Computed values

[SevenNet-0 (machine-learned potential)] Nb2TiN3 (I4/mmm): enthalpy of formation = -1.22 eV/atom
[DFT-r2SCAN] N6 Nb1 Ti5 (P-3m1, no. 164): enthalpy of formation = -1.84 eV/atom
[DFT (LDA)] Ge2 Mg1 O5 (P-1, no. 2) (remark: doubtful: it includes the strain energy of another functional's geometry): enthalpy of formation = -2.29 eV/atom
[DFT-r2SCAN] GaSe (I4/mcm): enthalpy of formation = -0.47 eV/atom; vs experimental value: GaSe (phase not stated): formation enthalpy = -146.4 kJ/mol (298 K)
[DFT-PBEsol] SnZn2O3 (C2): enthalpy of formation = -1.27 eV/atom
[DFT-PBEsol] Co2 Fe1 Pd1 (P4/mmm, no. 123): enthalpy of formation = 0.03 eV/atom
[DFT-PBEsol] ordered InGa0.5Al0.5S3 (R3, no. 146) (remark: doubtful: it includes the strain energy of another functional's geometry): enthalpy of formation = -0.68 eV/atom
[rSCAN] La2 N2 S2 Zr1 (P-6m2, no. 187) (remark: doubtful: it includes the strain energy of another functional's geometry): enthalpy of formation = -1.66 eV/atom
[DFT-PBEsol] Bi1 Ga1 Pb1 Te4 (I-4m2, no. 119): enthalpy of formation = -0.06 eV/atom
[DFT-PBEsol] AgBSi (P63/mmc): enthalpy of formation = 0.39 eV/atom
[MACE-MPA-0 (machine-learned potential)] Ba4 Bi1 Sb1 (Cmmm, no. 65): enthalpy of formation = -0.81 eV/atom
[DFT-PBE] Ge1 O8 Ti3 (P4/mmm, no. 123): enthalpy of formation = -2.31 eV/atom
[DFT-PBEsol] LaYAu2Bi4 (P4mm): enthalpy of formation = -0.63 eV/atom
[DFT-r2SCAN] Zn2HfSnO6 (R3): enthalpy of formation = -2.30 eV/atom
[DFT-PBEsol] inverse Heusler Mn2CoSi (F-43m) (remark: doubtful: it includes the strain energy of another functional's geometry): enthalpy of formation = -0.39 eV/atom
[vdW-DF2] ordered Hf0.25Zr0.5Ti0.25Si (Pm, no. 6): enthalpy of formation = -0.56 eV/atom
[DFT-r2SCAN] ordered Sc0.5Ga0.5NO4 (P-4, no. 81): enthalpy of formation = -0.97 eV/atom
[optB88-vdW] Cl2 Lu1 O2 Sc1 (P4mm, no. 99): enthalpy of formation = -3.33 eV/atom
[DFT-PBEsol] TaNb3P4 (Pmmm): enthalpy of formation = -0.64 eV/atom
[DFT-PBE] ordered MoSSe0.5Te0.5 (P3m1, no. 156) (remark: doubtful: it includes the strain energy of another functional's geometry): enthalpy of formation = -0.62 eV/atom
[DFT-PBE] Fe7 P4 Sc2 (Pmn2_1, no. 31): enthalpy of formation = -0.73 eV/atom
[DFT-PBEsol] ZrTi2PtSi4 (Pm): enthalpy of formation = -0.68 eV/atom
[r2SCAN+rVV10] ordered Sb2Se0.5S0.5 (P-3m1, no. 164) (remark: doubtful: it includes the strain energy of another functional's geometry): enthalpy of formation = -0.10 eV/atom
[revPBE] Cu1 Na2 O4 Sb1 (P-6m2, no. 187): enthalpy of formation = -0.92 eV/atom
[DFT (LDA)] MgZn3O4 (P3m1): enthalpy of formation = -2.04 eV/atom
[rSCAN] Al1 Cu1 Ir1 Ru1 (P4mm, no. 99): enthalpy of formation = -0.21 eV/atom
[MACE-MPA-0 (machine-learned potential)] Al2 Ga1 N3 (Pmmn, no. 59): enthalpy of formation = -0.84 eV/atom
[DFT-PBE] Ni1 Pt1 Si1 (F-43m, no. 216): enthalpy of formation = -0.19 eV/atom
[PET-OMat-S (machine-learned potential)] ordered Ta0.5Nb0.5As (Pmm2, no. 25): enthalpy of formation = -0.59 eV/atom
[DFT-PBEsol] Co1 Mg1 (P-6m2, no. 187): enthalpy of formation = 0.34 eV/atom
[DFT-PBE] Cr1 Ga8 Lu2 (P4/mmm, no. 123): enthalpy of formation = -0.35 eV/atom
[DFT-PBE] Cd2 Co9 Er1 (R-3m, no. 166): enthalpy of formation = 0.02 eV/atom